Within HSE12+SOC, the (111) face of cubic NbRh₃ (Pm3̄m) (t_film = 6.7 Å) is found to have an E_vac − E_F of 5.07 eV.